Simulation summary

According to ωB97M-V/C-PCM//B3LYP-D4, the Ge-Ge bond oxidation of GeH(GeH₃)₂-GeH₃ (germanium cluster model) by H₂O₂ with HCl in aqueous solution (3 more explicit waters, c(etchant) = 1 mol/L, etchant preassembled, oxidation in one step) (remark: this method missed its lab check) has a free energy of the pre-reaction complex with respect to the isolated reactants at 25 °C of 51.9 kJ mol⁻¹ and a Gibbs free energy change from the separated reactants to the product complex at 25 °C of -314.1 kJ mol⁻¹.
According to ωB97M-V//ωB97X-D3(BJ), the gas-phase dissociation NiH(dmamp)⁻ → NiH + dmamp⁻ (dmamp: 1-dimethylamino-2-methyl-2-propoxo) (remark: not checked against measurements) has a ΔE_diss(0 K) of 2.55 eV.
At the DD-PBE0 on HSE06 geometries level, the complex formed by a substitutional N impurity at the O site and a substitutional Zn impurity at the In site in c-In₂O₃ (charge +3, spin 1/2, on the In site with 6 O at a mean 2.19 Å, about C1 symmetry, nucleus: In with 6 O at 2.10 to 2.24 Å, 3.03 Å from the atom with the most spin) shows an indium-115 quadrupole coupling constant eQV_zz/h of 162 MHz and a spin-up minus spin-down electron count in the atom's Voronoi cell of 0.008 electrons.
According to r2SCAN meta-GGA, a threefold-coordinated Si atom (O_3≡Si•) near the interface of SiO₂ on polar 4H-SiC faces (4.6 Å into the amorphous SiO2 from interface 1, the Si face, (0001), of 4H-SiC against SiO2, total charge +1, reaction: Si-H → bare Si + H on a nearby anion) (remark: one path at one site in one model; the products have a lower arrangement; the same calculation in HSE06 missed its lab check) has a reverse activation energy of 0.50 eV.
According to rev-vdW-DF2//r2SCAN+rVV10, the etch step CF4(g) → CF2 (on 1 Al) + 2 F (each on 1 Al) (CF4 breaking its C-F bond) on clean (111) surface of aluminum (cell area 1.10 nm²) (remark: not checked against measurements) has an initial-state adsorption energy E_ads (negative values indicate binding) of -0.13 eV and a reaction energy from the separated reactants to the product of -1.94 eV.
According to LAK ΔSCF on r2SCAN geometries, an added O atom (bonded to 1 Hf at 2.04 Å and 3 Ti at 2.13 to 2.15 Å; 1.2 Å outside the electrode's outer plane that the polarization points towards) at interstitial O (1.2 Å outside the electrode's outer plane that the polarization points towards) in a stack of orthorhombic Hf₀.₅Zr₀.₅O₂ capacitor with TiN(111) electrodes and an excess of 5.6 oxygen atoms per nm² (remark: atoms' shifts narrowly missed their lab check; one small model of the interface; the oxide has a head-to-head domain wall; includes a wider rearrangement of the stack; atoms move off their sites; the shift's zero is unsure by a few tenths of an eV) has an oxygen 1s binding-energy shift relative to the mean line of defect-free orthorhombic Hf₀.₅Zr₀.₅O₂ atoms 3 to 5.5 Å from the metal of -0.34 eV.
According to PBEsol on HSE06 geometries, interstitial H (charge -1; 7.5 Å into the Si0.5Ge0.5 from the interface; nearest its centre are H at 0.0 Å, Si at 1.6 Å and Si at 2.3 Å) in a stack of commensurately grown Si₀.₅Ge₀.₅ on the (001) surface of silicon (remark: atoms' shifts narrowly missed their lab check; one small model of the interface) has a defect-induced initial-state Si 2p core-level shift for one atom 1.6 Å from the defect center of -0.43 eV, a defect-induced initial-state Si 2p core-level shift for one atom 2.3 Å from the defect center of -0.26 eV, a defect-induced initial-state Si 2p core-level shift for one atom 2.5 Å from the defect center of -0.25 eV, a defect-induced initial-state Ge 2p core-level shift for one atom 2.6 Å from the defect center of -0.27 eV, an initial-state Si 2p core-level shift (CLS) in binding energy due to the defect for a single atom at 2.6 Å from its centre (lower in value of 2 inequivalent sites there) of -0.41 eV and a defect-induced ΔEB(Si 2p) (initial state, one atom 2.6 Å from the defect center, higher of 2 distinct values there) of -0.34 eV.
According to DD-PBE0 on HSE06 geometries, the complex formed by a substitutional Mg dopant and a substitutional O dopant in cubic diamond (C) (charge +2, spin 1, about C3v symmetry, nucleus: Mg with 1 O at 1.77 Å and 11 C at 1.87 to 2.57 Å, part of the defect, 1.87 Å from the atom with the most spin) (remark: the isotropic part lacks core polarization) has an A_iso(²⁵Mg) of 14.1 MHz and an anisotropic ²⁵Mg hyperfine coupling constant b (A∥ = a + 2b) of 3.39 MHz.
According to r2SCAN on HSE06 geometries, the complex formed by antisite C on the Si sublattice and a substitutional P impurity at the Si site in 4H-SiC in P6₃mc, no. 186 (4H polytype, charge 0, spin 1/2, on the quasi-cubic site of Si and the quasi-cubic site of Si, about C1 symmetry, nucleus: Si with 4 C at 1.88 to 1.93 Å, 3.03 Å from the atom with the most spin) (remark: this charge is never the stable one) has a spin-up minus spin-down electron count in the atom's Voronoi cell of 0.016 electrons.
At the HISS + one-dimensional multiphonon theory with HSE06 coupling level, the complex formed by a substitutional Mn impurity at the Ga site and H in an interstitial position in GaN (net magnetization 4 μB (q = +1), 5 μB (q = 0)) (remark: from an extrapolated curve; such values missed their lab check badly, and real capture can be far faster) shows a direct MPE hole capture cross section at 300 K (initial charge 0) of 6e-15 cm².
According to r2SCAN+rVV10, a C atom (bonded to H, 2 C and Co; one of 5 alike) of intact adsorbed CoCp(CO)2 on Ir(111) surface with a 1/4 ML (2×2) oxygen overlayer in fcc hollow sites (adsorbate coverage of 0.98 per nm²) (remark: at best metastable, as a reacted form is lower; a bond of the surface opens) has a height above the topmost non-hydrogen atom of the adsorbate-free surface of 1.9 Å.
At the DFT (PBEsol) level, a cluster of 6 rhodium atoms on the (101) face of α-cristobalite SiO₂ bearing 4.9 NH₂ groups per square nanometer (unreacted on the surface) (remark: the same calculation in r2SCAN+rVV10 missed its lab check; may include a change of the surface itself; the program warned about an electronic state; the surface is metastable, as it has a lower form; the flat form isn't level) shows a relative energy of the upright or heaped isomer with respect to the flat-lying isomer of -0.80 eV.
At the DFT (PBEsol) level, the band of the umbrella of CH3 bonded to C (mixed with the antisymmetric deformation of CH3 bonded to C; the lower in wavenumber of 2 such; one mode per cell) at the reacting site before the step Et* + H* → C2H6 (earlier: C2H6 dissociates at a bond to H) on bare Mo(110) (1.1 nm² cell) (remark: such values missed their lab check in r2SCAN+rVV10) shows a harmonic normal-mode frequency of 1359 cm-1.
At the RPBE level, Mg diffusion along the [11̄00] symmetric tilt boundary with a (112̄1) boundary plane in hcp Ru (remark: the same calculation in r2SCAN missed its lab check) shows a Mg_Ru–V_Ru pair migration barrier along [11̄00] of 1.50 eV and a Mg_Ru–V_Ru pair migration barrier along [112̄6̄] of 1.50 eV.
At the RPBE//rev-vdW-DF2 level, the reaction CH2C(O)CHCCH* → CH2C(O)CHCC* + H* on Al-terminated NiAl(100) shows a forward activation barrier from the adsorbed reactant of 1.36 eV.
At the r2SCAN meta-GGA level, Hg-doped GaAs (F-43m, 6.25% of Ga sites substituted, 1.4×10²¹ cm⁻³) (neutral dopants arranged periodically, fixed undoped r2SCAN cell, without spin-orbit interaction) (remark: the same calculation in HSE06 missed its lab check) shows a ΔEBM (pristine host, rigid-band model, equal hole density) of 0.641 eV, a hole optical mass from rigid-band filling of the pure host to the same carrier concentration of 0.435 m_0 and an unscreened ħω_p (undoped host, rigid bands, same hole concentration) of 2.09 eV.
At the r2SCAN+rVV10 level, H-adatom-decorated Mn_Mo in isolated 1L 2H-MoTe₂ (remark: the same atoms are lower as another defect; such values missed their lab check) shows an E(-1/-2) - E_VBM of 1.72 eV, an E_CBM - E(-1/-2) of -0.55 eV and a (-1/-2) charge transition level relative to the vacuum level of -3.36 eV.
According to r2SCAN meta-GGA, polar o-HfO₂ with 6.25% of the cations replaced by Lu and 1.56% of the O sites left vacant as compensation ((111) film, biaxial strain ε = -2%, one quasi-random cation arrangement in a Hf₃₀Lu₂O₆₃ cell) (remark: not checked against measurements) has an a-axis length of 5.203 Å, a b-axis length of 5.005 Å and a c of 5.061 Å.
At the PBEsol ΔSCF on r2SCAN+rVV10 geometries level, a C atom (bonded to 3 H and C; one of 2 alike) of intact adsorbed iPrOH on clean anatase-TiO₂(101) slab (adsorbate coverage of 0.86 per nm²) (remark: not checked against measurements) shows a carbon 1s binding-energy shift relative to gas-phase (CH3)2CHOH C bonded to 3 H and C, averaged over 2 such atoms of -0.41 eV.
At the r2SCAN with half a core hole level, an O atom (neighbours Ga at 1.82 Å (which has 4 O), Zn at 1.98 Å (4 O), Zn at 2.02 Å (5 O), Zn at 2.11 Å (5 O)) in a-InGaZnO₄ (cooling rate 3 K/ps) (quenched structure 6, no defects, broadening of 1 eV, energy axis shifted so the ZnO peak matches experiment) (remark: not checked against measurements; a learned potential made the glass) shows a X-ray absorption cross-section σ at O K-edge peak 1 of 2 of 0.78 Mb and a X-ray absorption cross-section σ at the 2nd of 2 O K-edge peaks of 1.18 Mb.
At the rev-vdW-DF2 level, the band of the scissor of NH2 bonded to Si (2 modes per cell) at the reacting site after the step N-H* + RuCp2 → N-Ru(C5H5)* + CpH on β-Si₃N₄(0001) (NH₂: 6.0 nm⁻², NH: 6.0 nm⁻²) (simulation cell of 1.5 nm²) (remark: not checked against measurements; the product may have lower forms) shows an IR band intensity per simulation cell (electric field along the surface normal) of 9.4 km/mol.
At the r2SCAN+rVV10 level, an S vacancy with added Cl near the interface of amorphous Al₂O₃ on monolayer MoS₂ (1L-MoS₂ side of interface 1, defect-interface separation 1.5 Å) (remark: one site in one model; not checked against measurements) shows a passivation reaction energy (negative = exothermic) with Cl₂ molecules as the reservoir, EF at mid-gap of monolayer MoS₂ of -2.52 eV and a passivation reaction energy (negative if exothermic) from HCl, releasing 1/2 H2 (Fermi level at mid-gap of monolayer MoS2) of -1.56 eV.
According to ωB97M-V/SMD//B3LYP-D4, the intermediate in the aqueous oxidation of the Si-Ge bond of Si(GeH3)(OH)2-GeH3 (a cluster model of SiGe) by HO2⁻ (4 further explicit waters, etchant at 1 mol/L, multistep oxidation; at this point: adduct) has a WBI(Si–Ge_leaving) of 0.80, an IAO charge on the central Si atom of 1.28 e and an IAO atomic charge on the departing Ge atom of 0.10 e.
At the rev-vdW-DF2 level, RhCl(CO)₂* on Al/Rh-terminated RhAl(110) precovered with 3.0 CH₃CH(CH₂)CH₃/nm² (A = 1.01 nm²) shows an adsorbate C–O bond length of 1.19 Å and an adsorbate Rh–Cl bond length of 2.58 Å.